{"compound": "α-cristobalite SiO2(101) with 4.9 single silanols per nm²", "system": "reaction B-O-H* + SiCl4 → B-O-SiCl3* + HCl (next cycle's ligand exchange; following O-H* + BCl3 → O-BCl2* + HCl and then O-BCl2* + H2O → O-BCl(OH)* + HCl and then O-BCl(OH)* + H2O → O-B(OH)2* + HCl; the grafted B is bonded to one O of the surface), 1.63 nm² cell", "method": "transition-state theory on rev-vdW-DF2//r²SCAN+rVV10", "remark": "r2SCAN+rVV10 missed its lab check on barriers", "log10 of the rate of crossing the barrier in s⁻¹ (from the gas at 1 Torr, per free site, 100 °C)": -7.8, "log10 of the rate of crossing the barrier in s⁻¹ (from the gas at 1 Torr, per free site, 200 °C)": -6.0, "log10 of the rate of crossing the barrier in s⁻¹ (from the gas at 1 Torr, per free site, 300 °C)": -4.8, "log10 of the rate of crossing the barrier in s⁻¹ (from the gas at 1 Torr, per free site, 400 °C)": -3.9, "log10 of the rate constant of crossing the barrier in s⁻¹ (from the adsorbed state, 100 °C)": -1.8, "log10 of the rate constant of crossing the barrier in s⁻¹ (from the adsorbed state, 200 °C)": 1.0}